Computed values

lone Pt adatom at a square-microfaceted A step on Cu(111); PBEsol (remark: the same calculation in r2SCAN+rVV10 missed its lab check on barriers; the adatom is metastable, as it's lower once it enters or rearranges the surface); hopping barrier on the upper terrace 0.088 eV; hopping barrier along the step's foot 0.529 eV; barrier for descending the step by a hop, from its upper edge 1.091 eV; Ehrlich-Schwoebel barrier by a hop (descent saddle less terrace saddle) 0.861 eV; barrier for descending the step by exchange, from its upper edge 0.124 eV; Ehrlich-Schwoebel barrier by exchange (descent saddle less terrace saddle) -0.106 eV
wurtzite AlN, hydrogen at an interstitial site paired with hafnium replacing aluminum (H_i–Hf_Al), charge -1, spin 1/2, about C1 symmetry, nucleus: H with 2 Al at 1.80 to 1.81 Å and 1 Hf at 1.86 Å, part of the defect, 1.86 Å from the atom with the most spin; r2SCAN on HSE06 geometries; isotropic ¹H hyperfine coupling a -2.49 MHz; axial ¹H hyperfine coupling b (A∥ = a + 2b) 2.66 MHz; net spin on the atom (in its Voronoi cell) 0.003 electrons
sphalerite-type AlN with Be and Ge occupying 12.5% and 12.5% of the cation sublattice, respectively, zero pressure, one Al36Be6Ge6N48 SQS; r2SCAN+rVV10 (remark: not checked against measurements); lattice constant a 4.329 Å
aqueous Si–O hydrolysis (cluster: SiF3-OSiF3, model for: SiO2, reagent: H2O, assisting species: H3PO4), associative attack at 1 molar etchant, with 3 more water molecules included explicitly; PBE0-D3(BJ)/SMD//B3LYP-D4 (remark: this method missed its lab check; the change with temperature is unreliable); log10 of the Eyring rate per bond in s⁻¹ (80 °C, 1 mol/L of etchant) 5.7; log10 of the Eyring rate per bond in s⁻¹ (160 °C, 1 mol/L of etchant) 5.2
a-In-Zn-O (cation ratio In:Zn = 1:2), In atom (bonded to 5 O; 2.93 Å from the defect) at interstitial H (charge +1; as a hydroxyl; nearest metals Zn at 2.4 Å, Zn at 2.5 Å, Zn at 2.5 Å, In at 2.6 Å and Zn at 2.6 Å); r²SCAN (remark: such values missed their lab check, which had only other elements; a learned potential made the glass); quadrupole coupling C_Q of ¹¹⁵In 245 MHz; field-gradient asymmetry η 0.24
a-In-Zn-O (cation ratio In:Zn = 2:1), O atom (neighbours Zn at 1.87 Å (which has 4 O), Zn at 1.90 Å (4 O), Zn at 1.92 Å (4 O); 3.44 Å from the defect) at an O vacancy holding one H (charge -1; as H on metal; the missing O was bonded to 3 In; nearest metals In at 1.8 Å, In at 2.0 Å, In at 3.0 Å, In at 3.5 Å and Zn at 3.5 Å); HSE06 ΔSCF on r2SCAN geometries (remark: not checked against measurements; a learned potential made the glass; it may ionize in a larger cell; metals trap two of the electrons, and in HSE06 such forms are almost never as stable as charge +1; includes a lasting rearrangement of the glass; without the cell's charged background, about 0.2 eV higher per unit of positive charge); core-level O 1s binding-energy shift (relative to its element's mean in the defect-free film) -0.63 eV
GeSe2 in the amorphous state, reaction Se-Se + HBr → Se-Br + H-Se of one molecule with one Se-Se bond, at one 2.41 Å bond picked for a low transition state, with the attacked Se bonded to 1 Ge and 1 Se, and the leaving Se to 1 Ge and 1 Se at an angle of 86° to the bond, at the transition state; r2SCAN+rVV10 (remark: a learned potential made the glass); imaginary wavenumber with the rest of the glass held still 58 cm-1; distance from the attacked Se to the leaving Se 3.61 Å; distance from the attacked Se to the molecule's Br 2.83 Å; distance from the molecule's Br to the transferred H 2.36 Å; distance from the leaving Se to the transferred H 1.48 Å
clean adatom-covered Si(111)-(2×2) surface, reaction GeH3SiH3(g) → GeH3* + SiH3* (dissociative adsorption; GeH3 goes to the Si adatom and SiH3 to the Si rest atom) at an adatom and the nearest rest atom (bare Si and bare Si), slab model with a 1.54 nm² lateral cell; transition-state theory on HSE06-D3(BJ)//r2SCAN+rVV10 (remark: r2SCAN+rVV10 missed its lab check on barriers); log10 of the rate of crossing the barrier in s⁻¹ (from the gas at 1 Torr, per free site, 400 °C) 1.9; log10 of the rate of crossing the barrier in s⁻¹ (from the gas at 1 Torr, per free site, 600 °C) 1.9; log10 of the rate of crossing the barrier in s⁻¹ (from the gas at 1 Torr, per free site, 800 °C) 1.9; log10 of the rate of crossing the barrier in s⁻¹ (from the gas at 1 Torr, per free site, 1000 °C) 2.0; log10 of the rate constant of crossing the barrier in s⁻¹ (from the adsorbed state, 400 °C) 8.1; log10 of the rate constant of crossing the barrier in s⁻¹ (from the adsorbed state, 600 °C) 8.8
capacitor at V = 0 (film: wurtzite Al0.67Sc0.33N (0001), both electrodes: TiN (111) with Ti termination), 8 cation planes thick, ordered alloy with zigzag chains of the rarer cation, rock-salt TiN strained to fit the film, abrupt single-domain model, with 1 N removed and 1 O added for each outermost cation at its top interface; PBEsol on r2SCAN+rVV10 geometries (remark: not checked against measurements; the electrode is strained by up to 5.6%; a band edge is near the Fermi level in r2SCAN+rVV10, so carriers may spill into the film; such voltages were far off in lab checks, mostly with the wrong sign); built-in voltage (top electron barrier minus bottom, at zero displacement field) -0.51 V
3C-SiC in F-43m, Ni on C's site, charge +2, Ni relaxed off the site, like an interstitial beside a vacancy; r2SCAN + T-matrix (remark: not checked against measurements; the defect's scattering is probably a little low; a charged defect's resonance can depend on the cell's size); lowest resonant phonon-scattering frequency (sharp or broad, from the scattering phase shifts) 3.6 THz
sapphire (Al2O3), vanadium replacing aluminum, charge 0, spin 1, about C3 symmetry, nucleus: V with 6 O at 1.94 to 2.03 Å, part of the defect and with the most spin; HSE06 (remark: transition-metal guests' couplings missed their lab check; the orbital term is left out, and may be large); isotropic ⁵¹V hyperfine coupling a -127 MHz; axial ⁵¹V hyperfine coupling b (A∥ = a + 2b) -34.6 MHz
cubic TiC in Fm-3m, F trapped at a vacancy of C, F coordinated by 6 Ti, vacancy formation energy included, F referenced to F2 gas and removed C to elemental C; r²SCAN (remark: not checked against measurements); solution energy (without zero-point energy) -3.79 eV; solution energy (with zero-point energy) -3.77 eV